First-principles data

[r2SCAN] CdZn3S3Se (P3m1), Ga substituting for Cd (next to 4 S), 1 in 8 (remark: doubtful: the moment doesn't fit the electron count, so bands are partly filled on this k-mesh): net spin magnetisation per cell = 0.778 μ_B, highest spin magnetic moment among all atomic sites = 0.187 μ_B
[r2SCAN] Al₄NiPt₂ (R3̄m, no. 166): heat of formation = -0.95 eV/atom
[r2SCAN] CaYSeS (R3m), (11-20) surface, 9.9 Å film: work function Φ = 2.29 eV
[PBEsol] Sn₂Ta (P6₂22, no. 180), (112̄0)-oriented surface, 8.9-Å-thick slab: surface energy σ = 1.31 J m⁻²
[PET-OMat-S (machine-learned potential)] AlB₃N₄ (P4̄3m, no. 215), V_Al× center, 64-site supercell, all Δμ = 0 relative to the elemental phases: defect formation enthalpy ΔHf = 6.65 eV
[rev-vdW-DF2] GaAlIn₄Te₂Se₄ (Cm, no. 8) (remark: doubtful: the gap is so narrow that the bands may be inverted): hole eff. mass (directional harmonic avg.) = 0.112 m_e
[rev-vdW-DF2] ZnPbSe₂ (P6₃mc, no. 186), 2D sheet, 1-layer-thick film (remark: doubtful): valence band maximum below the vacuum level = 3.46 eV
[r2SCAN] ordered Si₁.₅Ge₀.₅C (Pmn2₁, no. 31), (100)-oriented surface, 9.3-Å-thick slab: surface energy σ = 1.59 J m⁻²
[OFR2] Sc2VC2 (C2/c): computed VBM–CBM gap = 0.00 eV
[PBEsol] Al₂FeLiO₆ (C2/m, no. 12), (010)-oriented surface, 4.2-Å-thick slab (remark: not the ground state): net magnetization = 0.30 μB per atom
[vdW-DF3-opt1] Co2CuSi2 (P4/mbm), As substituting for Si, 1 in 12: DOS near EF (about ±0.4 eV) = 0.343 states/eV per atom
[MACE-MPA-0 (machine-learned potential)] BiY₃C₆N₁₂ (R3, no. 146): isotropic aggregate VS = 2.658 km/s, θD^el = 349.9 K